| compound | case | theory | remark | lower bound on log₁₀(r_TiN(100)/r_SiO₂) at 150 °C | lower bound on log₁₀(r_TiN(100)/r_SiO₂) at 250 °C | lower bound on log₁₀(r_TiN(100)/r_SiO₂) at 350 °C | log10 of the TiN(100)/SiO₂ uptake rate ratio, upper limit, at 150 °C | log10 of the TiN(100)/SiO₂ uptake rate ratio, upper limit, at 250 °C | log10 of the TiN(100)/SiO₂ uptake rate ratio, upper limit, at 350 °C |
|---|---|---|---|---|---|---|---|---|---|
| bare TiN(100) versus amorphous SiO₂ with 4.1 OH per nm² | initial uptake of (2,4-dimethylpentadienyl)(ethylcyclopentadienyl)ruthenium after the inhibitor butanethiol (100 Pa; a layer with a one-molecule gap in each cell wherever it stays), gas-phase precursor at a pressure of 10 Pa | transition-state theory on optB88-vdW//r2SCAN+rVV10 (no better than guessing on published processes) | r2SCAN+rVV10 missed its lab check on sticking probabilities; first steps on ideal surfaces, not a film's selectivity; one patch of a glass that a learned potential made; the limits are for a further step that takes 1 s or no time; the slab has a lower form; this approach missed its lab check on selectivity; uptake on SiO2 is rough; uptake on TiN(100) may be too low | -73.2 | -55.9 | -47.9 | -62.4 | -50.7 | -43.5 |